Formula  Symmetry  System  Method  Remark  Result
SbAlPAs  Cm  -  DFT-PBEsol  -  volume per atom 24 Å³ per atom
Zr6GeBi2  P-62c  -  MACE-MPA-0 (machine-learned potential)  -  volume per atom 23 Å³ per atom
Na2AgAsS4  I-4  -  DFT (r2SCAN)  -  volume per atom 23 Å³ per atom
ZrSc₈N₆  R3̄  -  r2SCAN+SOC  doubtful: it includes the strain energy of another functional's geometry  formation energy -1.8 eV/atom
AgCoBa₂N₂  Pmmm  -  DFT-PBEsol  -  formation energy -0.3 eV/atom
Al₂SrCa₂As₄  C2/m  +4.5% shear strain between [001] and [010]  PET-MAD-S 1.6 (machine-learned potential)  -  E_strained − E_unstrained 2.812 meV/atom; stress in shear 0.649 GPa
CoAlCl6  C2/c  -  r2SCAN+rVV10  -  volume per atom 21 Å³ per atom
PtTiZr₂Se₈  P2/m  at 4 GPa  HSE06+D3(BJ)  -  DOS within ~0.4 eV of E_F 0.077 states/eV per atom
Cu₃AsSe₄  Pmn2₁  -  vdW-DF3-opt2  -  DOS within ~0.4 eV of E_F 0.390 states/eV per atom
Sc2Se2Te  Immm  +1% biaxial strain in the (001) plane  SCAN+rVV10  -  volume per atom 27 Å³ per atom
Fe2GaSi  P4/mmm  -  MACE-MPA-0 (machine-learned potential)  -  volume per atom 11 Å³ per atom
Bi2Si3O9  P63/m  +1.5% biaxial strain in the (10-10) plane  DFT (r2SCAN)  -  directionally averaged hole effective mass (harmonic mean) 2.265 mₑ; E_strained − E_unstrained 2.002 meV/atom; mean in-plane stress σ_∥ (positive = tensile) 1.841 GPa